Q: What does PBEsol give for the neutral Fe_Si defect in Zr₃FeAl₃Si₂ (space group P31m, trigonal) (27-atom simulation cell)?
A: The N(E) within ~0.4 eV of EF is 0.508 states/eV per atom.

Q: What does SG4 give for C15 TiCo₂ (space group Fd3̄m, cubic)?
A: The N(E) within ~0.4 eV of EF is 1.398 states/eV per atom.

Q: What does GFN1-xTB (tight binding) give for SnPt₄Se₁₀ (space group P3̄m1, trigonal)?
A: The N(E) within ~0.4 eV of EF is 0.425 states/eV per atom.

Task: estimate the BEEF-vdW result for the neutral Ti_W defect in TiNbWN₃ (space group P3m1, trigonal) (24-atom simulation cell).
Answer: N(E) within ~0.4 eV of EF 0.340 states/eV per atom